epitaxial Ru strained to the in-plane lattice of Ta(100) by r2SCAN+rVV10 → biaxial misfit strain (positive if stretched) (against bcc (100) at the same volume per atom) 10.1 %
epitaxial Ni strained to the in-plane lattice of Cu(111) by r2SCAN+rVV10 → biaxial misfit strain (positive if stretched) (against its own fcc (111)) 2.7 %